Crystal; Symmetry; Case; Method; Median free path (heat carriers) [nm]; Median speed (heat carriers) [km/s]; Median lifetime (heat carriers) [ps]
calcite-type InBO3; R-3c; at 300 K; r2SCAN; 54; 3.3; 13